r2SCAN meta-GGA gives Dy2Pt2O7 [P21, #4] a density of 10.29 g/cm³ and an energy above competing phases of 160 meV/atom. GLLB-SC gives PbSnI6 [P-3m1, #164] a calculated excess of the least direct gap over the band gap in GLLB-SC of 0.01 eV. r2SCAN meta-GGA gives Fe3RhPtGa [Imm2] a shear modulus of 75 GPa and a Young's modulus of 199 GPa. a learned potential, on slabs that it relaxed and DFT didn't gives NaNiVO4 [P4122, #91] a mean surface energy of the equilibrium shape, from slabs that a learned potential relaxed and DFT didn't of 1.04 J/m², a share of the equilibrium shape on its main form of face, from slabs that a learned potential relaxed and DFT didn't of 25 %, a flatness of the equilibrium shape, from slabs that a learned potential relaxed and DFT didn't of 1, an elongation of the equilibrium shape, from slabs that a learned potential relaxed and DFT didn't of 1.09 and a sphericity of the equilibrium shape, from slabs that a learned potential relaxed and DFT didn't of 0.96. r²SCAN+D4 gives Ge16HF31 [P1, #1] a net moment of 0.00 μB/atom. G0W0@r²SCAN gives In4Ga8O15(AsO4)2 [P321, #150] a calculated band gap by G0W0 of 3.49 eV. r2SCAN meta-GGA gives Ta5ReSi2 [P-4m2, #115] a density of 14.90 g/cm³, an energy above competing phases of 209 meV/atom, a cohesive energy of 7.47 eV/atom and a states at Fermi level of 0.26 per eV per atom. r2SCAN meta-GGA predicts that the (10-17) surface of Fe4CoGa2 [R-3m] has a surface energy of 1.85 J/m2.